{"formula": "SrGa2H2", "sg": "P-3m1, #164", "xc": "r2SCAN+rVV10", "main component Vzz of the gallium EFG tensor [10²¹ V/m²]": 4.79, "ηQ(Ga)": 0.00, "⁶⁹Ga nuclear quadrupole resonance frequency [MHz]": 9.90, "⁶⁹Ga quadrupole coupling constant [MHz]": 19.79}
{"formula": "Pt2TiGa", "sg": "P6_3/mmc, #194", "case": "element: Ga", "xc": "r2SCAN+rVV10 with spin-orbit coupling", "main component Vzz of the gallium EFG tensor [10²¹ V/m²]": 11.49, "ηQ(Ga)": 0.00, "⁶⁹Ga quadrupole coupling constant [MHz]": 47.53, "⁶⁹Ga nuclear quadrupole resonance frequency [MHz]": 23.76}